With r²SCAN+rVV10, we obtain for C7H3NO6U (space group P212121) a nearest neighbours (C–H) of 1.08 Å, a nearest neighbours (C–O) of 1.26 Å, a nearest neighbours (C–N) of 1.33 Å and a nearest neighbours (U–O) of 1.77 Å.
With r2SCAN, we obtain for Y2Pd3AuSi4 (space group P-4m2) an absorption of a small sphere in water (400 to 700 nm) of 22 μm²/μm³ and an absorption of a small sphere in water (700 to 1350 nm) of 6.4 μm²/μm³.
With r2SCAN, we obtain for Sc<sub>5</sub>Co<sub>2</sub>Sn (space group I4/mcm, No. 140) a states at the Fermi level of 0.63 per eV per atom.
With r²SCAN shifted to the HSE06 gap, we obtain for CsKNi(CN)4 (space group C2/c) a refractive index at long wavelengths of 1.64, an electronic permittivity of 2.69, a refractive index at 589 nm of 1.67, a birefringence at long wavelengths of 0.238, a birefringence at 589 nm of 0.253 and a Abbe number of 38.
With r2SCAN, we obtain for Tb<sub>2</sub>FeSi<sub>2</sub> (space group C2/m, No. 12) an electrons per atom (filled shells, Tb 5d) of 2.2, a band centre from the Fermi level (filled shells, Tb 5d) of -2.34 eV, an electrons per atom (filled shells, Fe 3d) of 6.8, a band centre from the Fermi level (filled shells, Fe 3d) of -2.48 eV, an electrons per atom (filled shells, Si 3p) of 3.1 and a band centre from the Fermi level (filled shells, Si 3p) of -2.80 eV.
With r²SCAN+U, we obtain for CdCoF<sub>6</sub> (space group R-3, No. 148) a magnetic moment of 0.00 μB/atom.
Calculations on Sc<sub>2</sub>AsTe (space group P6<sub>3</sub>/mmc, No. 194) with r2SCAN yield a mean Bader charge (Sc) of 1.61 e, a mean Bader charge (As) of -1.88 e and a mean Bader charge (Te) of -1.33 e.
Calculations on AgCuZnF6 (space group P-31c) with r2SCAN yield a hole mass (in the ab plane) of 3.7 m_e and a hole mass (along c) of 3.0 m_e.
With r2SCAN, we obtain for BiInS<sub>2</sub> (space group R3m, No. 160) a r2SCAN gap without the coupling of 0.84 eV.
Calculations on Ca<sub>2</sub>MnIr<sub>3</sub>Si<sub>4</sub> (space group P-4m2, No. 115) with r2SCAN yield a sizes of spin moments (with spin-orbit coupling, Mn) of 3.09 μB.
Calculations on MoCrP<sub>2</sub> (space group P6<sub>3</sub>/mmc, No. 194) with r2SCAN yield a mean Bader charge (Mo) of 0.89 e, a mean Bader charge (Cr) of 1.01 e and a mean Bader charge (P) of -0.95 e.
Calculations on AgZn3GaS5 (space group P1) with r2SCAN yield an elastic constant (C45) of -0.1 GPa, an elastic constant (C46) of 0.2 GPa and an elastic constant (C56) of -0.1 GPa.
Calculations on NaCe<sub>2</sub>Se<sub>4</sub> (space group I-42d, No. 122) with r2SCAN yield a volume of 25.0 Å³/atom.
With r2SCAN, we obtain for SrScTiPt<sub>2</sub> (space group I-4m2, No. 119) (remark: metallic, and in good metals electrons carry most of the heat) a bulk over shear modulus of 3.04, a longitudinal sound speed of 4.00 km/s, a transverse sound speed of 1.91 km/s, a mean sound speed of 2.15 km/s, a Debye temperature of 228 K and a minimum lattice thermal conductivity of 0.55 W/(m K).
Calculations on V4Fe4Ir5 (space group I4/m) with r2SCAN yield a states at the Fermi level of 0.81 per eV per atom.
Calculations on Ba<sub>2</sub>HoNbO<sub>6</sub> (space group Fm-3m, No. 225) with r2SCAN yield an elastic constant (C11) of 305 GPa, an elastic constant (C12) of 76.3 GPa and an elastic constant (C44) of 75.0 GPa.